Calculated properties

## Nb3Ga2S6 [R32]
r2SCAN+rVV10 results
interband ε2 (3 eV): 12
interband ε2 (5 eV): 14

## Zn4Sc5Y [P4/mmm]
r²SCAN results
interband ε2 (0.5 eV): 78
interband ε2 (0.75 eV): 24
interband ε2 (1 eV): 18
interband ε2 (1.25 eV): 19
interband ε2 (1.5 eV): 18
interband ε2 (2 eV): 14

## Al6ZnCa2 [C2/m]
r²SCAN results
interband ε2 (3 eV): 16
interband ε2 (5 eV): 3.8

## Pt8YCa3 [R3m]
r²SCAN results
interband ε2 (0.5 eV): 39
interband ε2 (0.75 eV): 40
interband ε2 (1 eV): 30
interband ε2 (1.25 eV): 33
interband ε2 (1.5 eV): 24
interband ε2 (2 eV): 20